Computed values

[DFT-PBEsol] Li₂CdSiSe₂STe in Cm, monoclinic, (001) biaxial strain, ε = +0.8%: static dielectric constant = 9.2
[DFT-r2SCAN] vacancy-ordered double perovskite rubidium hexachlorostannate(IV): static dielectric constant = 6.4